Relaxed structures from a DFT study of the gas-phase abstraction NbI5 + SiCl3 → NbI4 + SiCl3I

They can include metastable forms and fragments. Learned potentials proposed many of the starting structures.

The reactants' complex (3 Cl, 5 I, 1 Nb and 1 Si atoms, doublet), relaxed in ωB97X-D3(BJ):
10
pbc="F F F"
Nb -1.065 -1.232 0.973
I 1.328 -0.521 1.843
I -1.603 1.357 0.998
I -3.631 -1.598 1.387
I -0.657 -3.51 2.213
I -0.676 -1.718 -1.487
Cl 0.127 2.167 -2.696
Si 1.286 1.501 -1.141
Cl 2.847 0.431 -1.932
Cl 2.045 3.123 -0.158
